- MoTi2SiC4 [P3m1]: PBEsol elastic stiffness c33 288.5 GPa, elastic stiffness c44 43.38 GPa, ν_VRH 0.371, aggregate compressional wave velocity V_P 7.680 km s⁻¹, transverse acoustic velocity v_T in polycrystalline form 3.482 km s⁻¹, Debye temperature from elastic wave velocities 508.7 K